Compound	Case	Method	Remark	Excess energy per surface area (mean of both faces, relative to the crystal and free HF and H2O at 0 K) [J/m²]	Energy relative to the bulk monoclinic (P21/c) phase and free HF and H2O at 0 K [meV per cation]	Vacuum level at the polarization's positive face minus that at its negative face [eV]
a free-standing (001) film of 6 cation layers cut from polar orthorhombic (Pca21) ZrO2	polar axis c, with 2 × (O replaced by 2 F) on each face per 27 Å² cell, faces named by its polarization as cut	HSE06 on r2SCAN+rVV10 geometries	not checked against measurements; the film left that phase as it relaxed, and what it became depends on the search	-1.547	-366.8	0.00